Simulation summary

## ordered TaAs0.5P0.5 (Imm2, orthorhombic), (010) slab, 5.1 Å film
PET-OMat-S (machine-learned potential) results
surface energy: 2.47 J/m²

## TiSiO4 (Cmmm, orthorhombic), (010) slab, 6.2 Å film
MACE-MPA-0+D3(BJ) (machine-learned potential) results
surface energy: 0.99 J/m²

## platinum palladium germanide PtPdGe2 (Pmn21, orthorhombic), (010) slab, 11.4 Å film
PET-OMat-S (machine-learned potential) results
surface energy: 1.16 J/m²

## FeNi2 intermetallic (I4/mmm, tetragonal), (001) slab, 5.3 Å film
PET-OMat-S (machine-learned potential) results
surface energy: 2.30 J/m²